When TiSiC$_{2}$ (P$\bar{4}$m2) is calculated with DFT-LDA, the conduction-band effective mass is 0.49 m_e. When TiPb$_{2}$Se$_{2}$S$_{2}$ (Fmm2) is calculated with HISS, the conduction-band effective mass is 0.27 m_e. When Mg$_{4}$HgCdS$_{6}$ (P3m1) is calculated with DFT-LDA, the conduction-band effective mass is 0.20 m_e. When HgKTlTe (F$\bar{4}$3m) is calculated with MS-B86bl, the conduction-band effective mass is 0.33 m_e. We ran DFT (PBEsol) on ordered Mg$_{0.5}$Zn$_{0.5}$In$_{2}$O$_{4}$ (F$\bar{4}$3m) and found that its conduction-band effective mass is 0.21 m_e. We ran r2SCAN meta-GGA on In6P3As2Sb (P-4m2) (remark: doubtful: the gap is so narrow that the bands may be inverted) and found that its conduction-band effective mass is 0.03 m_e. We ran r²SCAN+D3(BJ) on Bi$_{2}$SO$_{6}$ (C2/c) and found that its conduction-band effective mass is 0.54 m_e. When AlGaHgSeTe$_{3}$ (P1) is calculated with LAK (remark: doubtful), the conduction-band effective mass is 0.17 m_e. We ran optB88-vdW on ordered Cd$_{0.8}$Zn$_{0.2}$S (R3m) and found that its conduction-band effective mass is 0.12 m_e. We ran rev-vdW-DF2 on K$_{6}$OPo$_{2}$ (P$\bar{3}$m1) and found that its conduction-band effective mass is 0.20 m_e. We ran HSE06 hybrid DFT on ordered In$_{0.5}$Ga$_{0.5}$Y$_{2}$P$_{3}$ (Cm) and found that its conduction-band effective mass is 0.35 m_e. When Na2SrS2 (P-3m1) is calculated with mTASK, the conduction-band effective mass is 0.71 m_e. When ordered Hg$_{0.5}$Zn$_{0.5}$Se$_{0.75}$Te$_{0.25}$ (P$\bar{4}$m2) is calculated with TASK, the conduction-band effective mass is 0.08 m_e. We ran DFT (PBEsol) on ordered CsAgSe$_{0.5}$Te$_{0.5}$ (P4mm) and found that its conduction-band effective mass is 0.16 m_e. We ran SOGGA on ordered Sn$_{0.6}$Ge$_{0.4}$S$_{2}$ (P$\bar{3}$m1) and found that its conduction-band effective mass is 0.52 m_e. We ran r2SCAN meta-GGA on BaCdS2O8 (R-3) and found that its conduction-band effective mass is 0.61 m_e. When TiCu$_{4}$Te$_{4}$ (I$\bar{4}$2m) is calculated with TASK, the conduction-band effective mass is 0.78 m_e. When AgLaPbSeTe$_{2}$ (Cmcm) is calculated with DFT-LDA, the conduction-band effective mass is 0.23 m_e. When BeCd3Se4 (I-42m) is calculated with DFT-LDA, the conduction-band effective mass is 0.08 m_e. We ran DFT (PBEsol) on AuKGe$_{2}$ (P4/mmm) (remark: doubtful: the gap is so narrow that the bands may be inverted) and found that its conduction-band effective mass is 0.42 m_e. We ran r²SCAN+SOC on Li$_{2}$BeCl$_{4}$ (I$\bar{4}$2m) and found that its conduction-band effective mass is 0.49 m_e. We ran r2SCAN meta-GGA on AuKSi$_{2}$ (P4/mmm) and found that its conduction-band effective mass is 0.39 m_e. We ran AM05 on Na2SbO3F (I4mm) and found that its conduction-band effective mass is 0.41 m_e. When SrNb2O6 (Pbam) is calculated with r2SCAN meta-GGA (remark: doubtful: two programs disagree under PBEsol), the conduction-band effective mass is 0.76 m_e.